ωB97M-V//r2SCAN+rVV10 with a CCSD(T) cluster correction predicts that the reaction O-Sb(NMe2)2* + H2S → O-Sb(NMe2)(SH)* + HNMe2 (co-reactant's ligand exchange; following O-H* + Sb(NMe2)3 → O-Sb(NMe2)2* + HNMe2; the grafted Sb is bonded to one O of the surface) on silanol-terminated SiO2(101) in the α-cristobalite structure, α_OH = 4.9 OH/nm² (single silanols only) (1.63 nm² supercell) (remark: r2SCAN+rVV10 missed its lab check on barriers) has an activation barrier (from the adsorbed state) of 0.41 eV, a transition-state energy (relative to the separated reactants) of 0.03 eV, a reverse barrier (from the adsorbed products) of 0.78 eV and an overall barrier (largest rise from any state to a later one, desorption included) of 0.41 eV.

rev-vdW-DF2//r2SCAN+rVV10 predicts that the reaction Ge-H* + SiH(NMe2)3 → Ge-NMe2* + SiH2(NMe2)2 (ligand's swap with surface hydrogen) on H-saturated Ge(100)-(2×1) dimer surface, one H per dimer atom (1.28 nm² supercell) (remark: not checked against measurements; a lower path may exist) has an activation barrier (from the adsorbed state) of 1.32 eV, a transition-state energy (relative to the separated reactants) of 0.80 eV, a reverse barrier (from the adsorbed products) of 0.71 eV and an overall barrier (largest rise from any state to a later one, desorption included) of 1.32 eV.